[DFT (r2SCAN)] Ga2AlSb3 (Pm), neutral Sb vacancy (site 4 of 6), 24-atom supercell: average displacement of first-nearest-neighbor atoms away from the defect site = -0.179 Å, largest host-atom relaxation distance = 0.515 Å
[DFT (PBE)] In2GaAlN4 (I-4), neutral N vacancy, 32-atom cell: average displacement of first-nearest-neighbor atoms away from the defect site = 0.018 Å, largest host-atom relaxation distance = 0.240 Å